Within HSE06 hybrid DFT, a Li_{Al}-Mg_{Al} pair in wurtzite aluminium nitride (space group P63mc) (charge 0, spin 3/2, about Cs symmetry, nucleus: Li with 4 N at 1.97 to 2.12 Å, part of the defect, 1.97 Å from the atom with the most spin) is found to have a ⁷Li Fermi contact coupling A_iso of 1.21 MHz, an anisotropic ⁷Li hyperfine constant b (A∥ = a + 2b) of -1.51 MHz, a ⁷Li quadrupolar coupling constant CQ of 0.17 MHz, a spin density integrated over the atom's Voronoi cell of 0.113 electrons and a l = 1 component of the spin population in the atom's PAW sphere of 0.016 electrons.